First-principles data

gaseous Hf(OMe)4(AsH3) (name: (arsine)tetramethoxohafnium) was studied in ωB97X-D3(BJ), where its largest O-Hf-O angle equals 116 degrees.